Calculated properties

| formula | symmetry | case | functional | remark | equilibrium activation energy for diffusion by the Ru vacancy mechanism, relative to its most stable site (Ru-rich limit) [eV] | equilibrium activation energy Q for diffusion via Al vacancies in the Ru-rich limit, measured from its lowest-energy site [eV] | equilibrium activation energy Q for diffusion via Ru vacancies in the Al-rich limit, measured from its lowest-energy site [eV] | equilibrium activation energy for diffusion by the Al vacancy mechanism, relative to its most stable site (Al-rich limit) [eV] |
|---|---|---|---|---|---|---|---|---|
| Ru2Al3 | I4/mmm, no. 139 | Au impurity, rich limits from the elemental reference phases or the onset of spontaneous vacancy formation, neglecting secondary compound phases | RPBE on r2SCAN geometries | the same calculation in r2SCAN missed its lab check; this route is in doubt | 5.23 | 2.76 | 3.55 | 6.68 |